reaction NbH3Cp2(g) + 2 SiH4(g) → NbSi2(s) + 5 C2H2(g) + 11/2 H2(g); ωB97M-V with measured sublimation enthalpies and rev-vdW-DF2's formation energy of the solid (remark: this method missed its lab check); reaction enthalpy at 298 K 8.34 eV
the reaction Ru(tmm)(CO)3(g) + 11/3 O3(g) → Ru(s) + 4 CO2(g) + 3 CO(g) + 3 H2O(g), tmm: trimethylenemethane; ωB97M-V with measured sublimation enthalpies (remark: this method missed its lab check); reaction enthalpy at 298 K -30.15 eV
reaction NiCp(NO)(g) + 2 SiH3CH3(g) → NiSi2(s) + CpH(g) + HCHO(g) + 3/2 H2(g) + CH3(g) + NH3(g); ωB97M(2) with measured sublimation enthalpies and rev-vdW-DF2's formation energy of the solid (remark: the same calculation in ωB97M-V missed its lab check); reaction enthalpy at 298 K 0.05 eV
reaction MoCp(CO)2(NO)(g) + 11 N2O(g) → Mo(s) + 7 CO2(g) + 5/2 H2(g) + 23/2 N2(g); ωB97M-V with measured sublimation enthalpies (remark: this method missed its lab check); reaction enthalpy at 298 K -36.65 eV
net ALD reaction Mo(CO)6(g) + 2 SiH3CH3(g) → MoSi2(s) + 2 CH4(g) + 2 H2(g) + 6 CO(g); CCSD(T) with measured sublimation enthalpies and rev-vdW-DF2's formation energy of the solid; reaction enthalpy at 298 K 0.20 eV
reaction 2 Ni(CH2CHCH2)Cp(g) + SiH2Cl2(g) → Ni2Si(s) + 2 CpH(g) + 2 CH2CCH2(g) + 2 HCl(g); ωB97M(2) with measured sublimation enthalpies and rev-vdW-DF2's formation energy of the solid (remark: the same calculation in ωB97M-V missed its lab check); reaction enthalpy at 298 K 4.26 eV
reaction Rh(acac)3(g) + 1/2 (CH3)3CNH2(g) → Rh(s) + 3 Hacac(g) + 1/2 CH3CCH(g) + 1/2 HCN(g), Hacac: acetylacetone (enol), acac: acetylacetonate; ωB97M-V with measured sublimation enthalpies (remark: this method missed its lab check); reaction enthalpy at 298 K 1.22 eV
reaction 7 Al(C2H5)3(g) + TiF4(g) → Al3Ti(s) + 4 Al(C2H5)2F(g) + 13 C2H4(g) + 13/2 H2(g); ωB97M-V with measured sublimation enthalpies and rev-vdW-DF2's formation energy of the solid (remark: this method missed its lab check); reaction enthalpy at 298 K 8.47 eV
reaction Ni(dmap)2(g) → Ni(s) + 2 CH3N(CH3)CH2C(CH3)O(g) + H2(g), dmap: 1-dimethylamino-2-propoxide; CCSD(T) with measured sublimation enthalpies; reaction enthalpy at 298 K 1.46 eV
reaction IrCp(CO)2(g) + 29/2 H2O2(g) → Ir(s) + 7 CO2(g) + 17 H2O(g); CCSD(T) with measured sublimation enthalpies; reaction enthalpy at 298 K -48.96 eV
the reaction ScCp3(g) + 6 [AlH(CH3)2]2(g) → Al3Sc(s) + 3 AlCp(g) + 6 Al(CH3)3(g) + 3 H2(g) + 6 CH4(g); ωB97M(2) with measured sublimation enthalpies and rev-vdW-DF2's formation energy of the solid (remark: the same calculation in ωB97M-V missed its lab check); reaction enthalpy at 298 K 3.76 eV
reaction Co(acac)2(g) + 11 H2(g) → Co(s) + 2 CH3CHCH2(g) + 4 CH4(g) + 4 H2O(g), acac: acetylacetonate; ωB97M-V with measured sublimation enthalpies (remark: this method missed its lab check); reaction enthalpy at 298 K -5.14 eV
the reaction 5 MoO2Br2(g) + 4 Si2Cl6(g) + 17 H2(g) → Mo5Si3(s) + 5 SiBr2Cl2(g) + 14 HCl(g) + 10 H2O(g); ωB97M-V with measured sublimation enthalpies and rev-vdW-DF2's formation energy of the solid (remark: this method missed its lab check); reaction enthalpy at 298 K -5.80 eV
the reaction RhH(PF3)4(g) + 2 SiH2I2(g) → RhSi(s) + SiI4(g) + 4 PF3(g) + 5/2 H2(g); ωB97M(2) with measured sublimation enthalpies and rev-vdW-DF2's formation energy of the solid (remark: the same calculation in ωB97M-V missed its lab check); reaction enthalpy at 298 K 0.35 eV
the reaction Co(CH2CHCH2)(CO)3(g) + 4 SiH3Cl(g) → CoSi2(s) + CH3CHCH2(g) + 2 SiCl2(g) + 3 CO(g) + 11/2 H2(g); ωB97M-V with measured sublimation enthalpies and rev-vdW-DF2's formation energy of the solid (remark: this method missed its lab check); reaction enthalpy at 298 K 0.61 eV
reaction 2 Rh(acac)3(g) + 9 Al(N(CH3)2)3(g) + 15/2 H2(g) → Rh2Al9(s) + 6 CH3CHCH2(g) + 27 CH3NCH2(g) + 6 C2H4(g) + 12 H2O(g), acac: acetylacetonate; ωB97M-V with measured sublimation enthalpies and rev-vdW-DF2's formation energy of the solid (remark: this method missed its lab check); reaction enthalpy at 298 K 29.04 eV
reaction Ni(tmeda)Cl2(g) + 2 SiH2Cl2(g) → NiSi(s) + tmeda(g) + SiCl2(g) + 4 HCl(g), tmeda: tetramethylethylenediamine; ωB97M(2) with measured sublimation enthalpies and rev-vdW-DF2's formation energy of the solid (remark: the same calculation in ωB97M-V missed its lab check); reaction enthalpy at 298 K 3.34 eV
reaction 3 Ir(Me-amd)(CO)2(g) + 10 SiH3Cl(g) → Ir3Si5(s) + 3 CH3CHNCH3(g) + 5 SiCl2(g) + 3 HCN(g) + 6 CO(g) + 33/2 H2(g), Me-amd: N,N'-dimethylacetamidinate; CCSD(T) with measured sublimation enthalpies and rev-vdW-DF2's formation energy of the solid; reaction enthalpy at 298 K 7.64 eV
reaction WCl5(g) + 9/2 SiH4(g) → WSi2(s) + 5/2 SiCl2(g) + 9 H2(g); ωB97M-V with measured sublimation enthalpies and rev-vdW-DF2's formation energy of the solid (remark: this method missed its lab check); reaction enthalpy at 298 K -1.90 eV